First-principles data

compound, symmetry, system, theory, remark, result
Ge, Fd-3m, "interstitial N at the perfect screw dislocation, Burgers vector 1/2⟨110⟩, line along ⟨110⟩, core structure: glide set, reconstructed with a double period, one defect per 16.1 Å of line", r2SCAN, -, "nearest-neighbour distance of N in the bulk, charge state -1 1.78 angstrom; Löwdin atomic charge on N in the bulk (q = -1) -0.87 e"
H interstitial in amorphous In-Mg-O (In:Mg = 5:1), -, "5-site mean, nearest metal neighbours of the hydroxyl O: 2 In, 1 Mg", HSE06, a learned potential made the glass; not checked against measurements, "minimum single-hop proton migration barrier to another O, q = +1 0.60 eV"
Si₂N₂O, -, "recoiling Si atom, sinoite, axes c < b < a, struck atom with 3 N and 1 O bonds, 200-atom supercell at 0 K, kick tilted about 3° from [010], 31° from aiming at a bonded neighbour, straight-line impact parameter 0.9 Å relative to the N atom 1.5 Å ahead, single MD run after a 51.4 eV kick", r²SCAN molecular dynamics, -, potential energy relative to the perfect crystal at 36.39 fs 31.10 eV; potential energy relative to the perfect crystal at 55.87 fs 35.07 eV; potential energy relative to the perfect crystal at 83.44 fs 38.60 eV; potential energy relative to the perfect crystal at 124.99 fs 34.04 eV; potential energy relative to the perfect crystal at 186.59 fs 28.25 eV; potential energy relative to the perfect crystal at 275.96 fs 26.43 eV
ALD surface step TiCl* + H* → Ti* + HCl* on the Si/Ti-terminated Ti₅Si₃(0001) slab, -, -, harmonic transition-state theory on optB88-vdW//rev-vdW-DF2, "the same calculation in rev-vdW-DF2 missed its lab check on barriers; the program warned about an electronic state; the path's real top is probably higher; probably too high; only an estimate, as no saddle converged", "log10(k_f/s⁻¹) at 200 °C, per site at unit coverages -21.8; log10(k_f/s⁻¹) at 300 °C, per site at unit coverages -15.3; log10(k_f/s⁻¹) at 400 °C, per site at unit coverages -10.8; log10(k_rev/s⁻¹) at 300 °C, per site at unit coverages 12.7"
"hydroxylated α-cristobalite SiO₂(101) (single silanols, 4.9 OH/nm²)", -, "surface O atom (bonded to Si, and to Sb of the adsorbate; 0.3 Å below the adsorbate-free surface's top heavy atom) beside the adsorbed product of the step O-Sb(OEt)2* + H → O-Sb(OEt)* + EtOH (earlier: Sb(OEt)3 binds at O-H and loses OEt as EtOH), surface concentration Γ = 0.61 nm⁻²", r²SCAN on r²SCAN+rVV10 geometries, "the product may have lower forms; less sure, as electrons probably drifted into a level that the hole pulls down", "Bader charge on core-ionised O, counting the hole's positive charge -0.86 e"
cluster of 5 antimony atoms on hydroxylated monoclinic HfO₂(-111) with 2.3 terminal OH per nm² and 2.3 bridging OH per nm², -, lowest-energy flat-lying configuration, r²SCAN+rVV10, -, d_min(Sb-Sb) in the cluster 2.72 angstrom; shortest interatomic distance to O in the surface 2.19 angstrom; net Bader charge of the cluster 0.23 e; net Hirshfeld spin moment of the cluster 0.8 μ_B; energy to detach the cluster from the support with its shape held frozen (positive if bound) 2.03 eV
β-Ga2O3, C2/m, "Al on Ga's site next to Mg on Ga's site, charge 0, spin 1/2, on the Ga site with 6 O at a mean 2.00 Å and the Ga site with 6 O at a mean 2.00 Å, about C1 symmetry, nucleus: O with 3 Ga at 1.84 to 1.96 Å, 3.05 Å from the atom with the most spin", DD-PBE0 on HSE06 geometries, -, "Fermi contact hyperfine coupling a_iso of ¹⁷O -3.50 MHz; axial component of the ¹⁷O hyperfine tensor, (A∥ − A_iso)/2 -3.58 MHz; ¹⁷O C_Q 4.73 MHz; spin density integrated over the atom's Voronoi cell 0.018 electrons"
TiN, Fm-3m, substitutional Hf impurity at the Ti site, PBEsol on r²SCAN geometries, not checked against measurements, dissolution energy of Hf with elemental bulk Hf and Ti as reference states 0.42 eV
m-ZrO₂, -, "substitutional Ca impurity at the Zr site adjacent to the H interstitial, charge state -1", r2SCAN, -, q_Bader(Zr) for one atom 3.7 Å from the defect center 2.64 e; q_Bader(Zr) for one atom 3.8 Å from the defect center 2.65 e
reaction of adsorbed H₂O₂ with adsorbed Cl to give adsorbed OOH and adsorbed HCl on Rh(111) pre-covered with 6.0 Cl atoms per nm², -, supercell area of 1.01 nm², rev-vdW-DF2, "this method missed its lab check on clean surfaces' barriers; only an estimate, as no saddle converged; the clean surface's value is doubtful; the top lies below the separated reactants or products", ΔE_TS relative to the clean surface (gas-phase reference for both) 0.26 eV
wurtzite-phase Al₀.₈₆Sc₀.₁₄N(0001) film with top and bottom MoSi₂(110) electrodes shorted together, -, "8 cation planes thick, ordered alloy with zigzag chains of the rarer cation, tetragonal MoSi2 strained to fit the film, abrupt single-domain model, at the interface that the polarization points away from", r²SCAN+rVV10, not checked against measurements; the electrode is strained by up to 7.5%; an electrode reconstructed, "areal density of Sc(film)–Mo(electrode) contacts 3.3 per nm²; shortest distance from a film scandium atom to an electrode molybdenum atom 3.46 angstrom; average Sc–Mo contact length (Sc in the film, Mo in the electrode) 3.55 angstrom"
C, Fd-3m, "N on C's site next to O on C's site, charge 0, spin 1/2, about Cs symmetry, nucleus: C with 4 C at 1.53 to 1.55 Å, 2.33 Å from the atom with the most spin", r²SCAN on HSE06 geometries, -, spin density integrated over the atom's Voronoi cell 0.027 electrons
RhCl₃ on Al/Rh-terminated RhAl(110) in the presence of preadsorbed C₂H₅ (4.9 × 10¹⁴ cm⁻²), -, supercell area of 1.01 nm², r²SCAN+rVV10//rev-vdW-DF2, the same calculation in rev-vdW-DF2 missed its lab check on clean surfaces; an adsorbed state may be short-lived; it may split as it lands, ΔΔE_ads vs. clean surface (positive = weaker binding) 1.40 eV
single tungsten adatom on a free-standing 2H-WSe₂ monolayer compressed biaxially by 2%, -, -, r²SCAN+rVV10, -, most stable charge state for E_F at midgap 0.00 e
2 H at a regular Si–Si bond near the interface of SiO₂ on Si₀.₇₅Ge₀.₂₅(001) held at the Si lattice constant by strain, -, distance from interface 1 into the Si₀.₇₅Ge₀.₂₅: 1.6 Å, r2SCAN, one site in one model; one charge is only metastable; the defect moves or rebonds away from this site; includes a wider rearrangement of the stack; its depth differs with its charge; the same calculation in HSE06 missed its lab check, (+1/0) charge transition level above the VBM of Si₀.₇₅Ge₀.₂₅ -0.86 eV
the reaction CoCp2(g) + SiCl4(g) + 3 H2(g) → CoSi(s) + 2 CpH(g) + 4 HCl(g), -, -, rev-vdW-DF2, "this method missed its lab check, putting depositions too far uphill", "electronic reaction energy ΔE_r 1.39 eV; Gibbs reaction energy at 200 °C, all gases at 1 bar each 0.64 eV; Gibbs reaction energy at 300 °C, all gases at 1 bar each 0.45 eV; Gibbs reaction energy at 400 °C, all gases at 1 bar each 0.27 eV"
ZnO, -, "substitutional Sn impurity at the Zn site adjacent to the H interstitial, spin magnetic moments of 0 and 1 μB in charge states +3 and +2, respectively, metastable in charge state +3", DD-r²SCAN, one charge is never the lowest (negative U); the pair isn't bound at some charges; one vibration describes it poorly; from an extrapolated curve; such values missed their lab check, "S (q = +2, from the q = +3 geometry) 21"
defect complex of an oxygen vacancy and an added fluorine atom near the a-SiO₂/a-InGaZnO₄ heterointerface, -, "0.1 Å deep in a-SiO₂, measured from interface 2", HISS, one site in one model; the glass itself may hold the carrier; the same calculation in HSE06 missed its lab check, defect level (+1/-1) above E_V of a-InGaZnO₄ 3.47 eV
bare InP(110), -, "C atom (bonded to 3 F and C; one of 2 alike) of intact adsorbed hexafluoroacetylacetone (enol), coverage 0.68 per nm²", r²SCAN ΔSCF on r²SCAN+rVV10 geometries, "not checked against measurements; less sure, as electrons probably drifted into a level that the hole pulls down", "core-level C 1s binding-energy shift relative to C bonded to 3 F and C in gaseous Hhfac, a mean over 2 such atoms -2.27 eV; final-state (screening) part of the C 1s shift (relative to C bonded to 3 F and C in gaseous Hhfac, a mean over 2 such atoms) -1.58 eV"
GaP, -, "substitutional Si impurity at the Ga site adjacent to the H interstitial, charge 0, C3v symmetry, atom: the defect's Si, with 1 H and 4 P as neighbours", r2SCAN, -, on-site force constant along the stiffest axis (all other atoms fixed) 16.0 eV/Å²; second-largest eigenvalue of the single-atom Hessian (all other atoms frozen) 15.9 eV/Å²; minimum principal value of the onsite force-constant tensor Φ_ii (all other atoms clamped) 13.8 eV/Å²
"aqueous Ga(OH)₂(H₂O)-PH₂ + H₃PO₄ reaction (Ga–P cleavage, GaP cluster model)", -, "pathway with the entering group first bound to the metal, at 1 M etchant with 6 more explicit waters", PBE0-D3(BJ)/SMD//B3LYP-D4, "this method missed its lab check; in ωB97M-V/SMD it lies below a neighboring minimum, so is no barrier from that side; includes the metal's uptake of water; the metal may hold too few waters", "G_rel of the 3rd TS (Ga-P bond-breaking step, T = 25 °C, zero at isolated reactants) -11.6 kJ mol⁻¹"
low-density amorphous InGaZnO₄ (4.75 g/cm³), -, "Zn atom (bonded to 3 O; 3.60 Å from the defect) at an O vacancy with one H 3.0 Å away (charge -1; as H on metal; the missing O was bonded to 2 In and 1 Zn; the metals nearest to the vacant site are In at 1.4 Å, In at 2.4 Å, Zn at 2.6 Å, Ga at 3.1 Å and In at 3.7 Å)", r2SCAN, "such values missed their lab check; a learned potential made the glass; metals trap two of the electrons, and in HSE06 such forms are almost never as stable as charge +1", nuclear quadrupole coupling constant C_Q of ⁶⁷Zn 46.9 MHz; quadrupolar asymmetry parameter η_Q 0.71
Ti2AlN, P63/mmc, Os on N's site, RPBE on r²SCAN geometries, not checked against measurements, "Os impurity formation energy, referenced to bulk Os and N₂ 7.72 eV"
β-Si3N4, P63/m, "B on Si's site next to C on Si's site, net spin 2 μB at charge +1 and 1 μB at charge 0, in a metastable form at charge 0", DD-r²SCAN, -, ΔQ in the one-dimensional configuration coordinate diagram (+1/0) 1.42 amu^½ Å; largest single-atom relaxation between charge states +1 and 0 0.20 angstrom